Computed values

crystal & symmetry & functional & remark & energy of mixing from Cs4SnS4 and Cs4SnTe4 in the P-43m structure [meV/atom] \\
\hline
Cs$_{4}$SnTe$_{2}$S$_{2}$ & Cmm2 & r²SCAN & doubtful: it includes the strain energy of another functional's geometry & 23.89 \\